oxygen vacancy in low-density amorphous InGaZnO4 (4.75 g/cm³), 168-atom sample no. 4 | DD-PBE0 (remark: a learned potential made the glass; not checked against measurements; corrected for the glass's own relaxation) | (+2/0) charge transition level below the conduction band minimum, between the most stable site of each charge state: 0.69 eV
pristine Ru(0001), reaction Hf(MeCp)2Me(OMe) → Hf(MeCp)2(OMe)* + Me* (Hf(MeCp)2Me(OMe) = methoxo(methyl)bis(methylcyclopentadienyl)hafnium) at a full inhibitor layer of butanethiol (bound by BuSH → C4H9S* + ½ H2; 5.7 per nm²), less one molecule per cell,, 1.57 nm² cell, gas at 10 Pa | transition-state theory on optB88-vdW//r2SCAN+rVV10 (remark: not checked against measurements; from a constrained structure, not a true saddle; with estimated vibrations) | log10 of the rate constant from the adsorbed state in s⁻¹ at 250 °C: -13.6
polar orthorhombic (space group No. 29) HfO2 co-substituted with Y (3.12% of cation sites) and Gd (3.12% of cation sites) plus compensating O-site vacancies (1.56% of O sites), stress-free, one quasi-random Hf30YGdO63 cell, lowest unconstrained path found for polarization reversal in 32 formula units | DFT-LDA (remark: not checked against measurements) | energy barrier for polarization reversal: 49.8 meV per formula unit
2,2,6,6-tetramethyl-3,5-heptanedione (enol) adsorbed on amorphous Si3N4 with 4.3 NH2 and 4.3 NH per nm², coverage 0.43 per nm², intact | r2SCAN+rVV10 (remark: one small patch, and a learned potential made the glass; the surface is metastable, as it has a lower form; at best metastable, as a reacted form is lower in r2SCAN+rVV10) | distortion energy of the surface on adsorption: 0.03 eV | adsorbate contribution to the deformation energy: 0.04 eV | adsorbate-surface interaction energy E_int at the adsorbed geometry: -0.93 eV | non-local van der Waals contribution to the adsorption energy: -0.62 eV
H-terminated Si(110) (apart from the reaction site), band of the Si-H stretch of SiH3 bonded to Si (2 modes per cell) at the reacting site after the step Si2H6(g) → Si2H5* + H* (at two bonded surface atoms (bare Ge and bare Ge)), 1.3 nm² cell | DFT (PBEsol) (remark: the product may have lower forms) | intensity-weighted mean harmonic frequency: 2134 cm-1
gallium nitride in P6_3mc, wurtzite structure, under a constant hydrostatic pressure of 8 GPa, in shear on (0001) along [1-100], other stresses relaxed, stress and strain counted from the hydrostatic state | r2SCAN meta-GGA (remark: on a k-mesh that may miss the band edges) | computed band gap at 0% shear strain: 2.57 eV | computed band gap at 1.4% shear strain: 2.55 eV | computed band gap at 3.5% shear strain: 2.48 eV | computed band gap at 7% shear strain: 2.34 eV | computed band gap at 10.5% shear strain: 2.20 eV | computed band gap at 14% shear strain: 2.05 eV
P42/nmc-phase ZrO2 with 12.5% La and 6.25% Ti cation substitution, compensated by vacancies on 3.12% of the O sites, stress-free, one quasi-random Zr26La4Ti2O62 cell | r2SCAN+rVV10 (remark: the tetragonal cell is distorted, and is tetragonal only on average) | CN_eff(O): 3.2 | d_mean(O), bond length: 2.148 Å
the reaction CCHCH2CCCHCHC* → CHCCCH2CHC* + CHC* on Rh(211) | rev-vdW-DF2 | TS bond distance of the cleaving C–C bond: 1.96 Å | rigid-slab imaginary frequency at the first-order saddle point, given as a positive number: 558 cm-1 | net charge on the adsorbate at the saddle point (Bader partitioning): -1.17 e | ZPE correction to Ea,fwd: -0.08 eV
amorphous SiO2 with 4.1×10¹⁴ OH/cm², MoCl5 adsorbed on a full inhibitor layer of butylphosphonic acid (bound by BuPO3H2 + OH* → PC4H10O3* + H2O; 3.4 per nm²), 1.45 nm² cell | transition-state theory on HSE06-D3(BJ)//r2SCAN+rVV10 (remark: not checked against measurements; one patch of a glass that a learned potential made; the slab has a lower form; with estimated vibrations) | Arrhenius activation energy for molecular desorption (400 °C): 0.65 eV | log10 of the rate coefficient for molecular desorption in s⁻¹ at 250 °C: 10.3 | log10 of the rate coefficient for molecular desorption in s⁻¹ at 400 °C: 11.7 | log10 of the rate coefficient for molecular desorption in s⁻¹ at 550 °C: 12.6
Al(N(CH3)2)3F* → Al(N(CH3)2)2F* + N(CH3)2* on the Al/Ir-terminated IrAl(110) surface | harmonic transition-state theory on optB88-vdW//rev-vdW-DF2 (remark: the same calculation in rev-vdW-DF2 missed its lab check on barriers) | log10(kf/s⁻¹) at 200 °C: 9.7 | log10(kf/s⁻¹) at 300 °C: 10.3 | log10(kf/s⁻¹) at 400 °C: 10.7 | log10(k_rev/s⁻¹) at 300 °C, per site at unit coverages: 4.8
gas-phase reaction e + SnCl2Br → SnCl2 + Br⁺ + 2e | ωB97M-V//ωB97X-D3(BJ) (remark: not checked against measurements) | reaction threshold energy from thermochemistry at 0 K: 12.98 eV
gas-phase reaction SiCl3(OtBu) → SiCl3 + OtBu | r2SCAN-D4//PBE0-D3(BJ) (remark: not checked against measurements) | bond dissociation enthalpy at 298 K: 459.4 kJ/mol